Calculated properties

Task: estimate the LDA result for carbon diselenide in Pbcn, orthorhombic (at a pressure of 2 GPa).
Answer: enthalpy relative to the P42/mnm phase -21.71 meV atom⁻¹